DFT results

| crystal | case | method | remark | result |
|---|---|---|---|---|
| gaseous FeH2(CO)2 | name: dicarbonyldihydridoiron | ωB97M-V//ωB97X-D3(BJ) | - | change in the cation's energy on relaxing from the neutral's geometry (the cation is rearranged) -2.63 eV |
| gaseous InO2 | name: indium dioxide | ωB97M-V//ωB97X-D3(BJ) | a ground state's spin is unsure; spin-contaminated | change in the cation's energy on relaxing from the neutral's geometry -0.21 eV |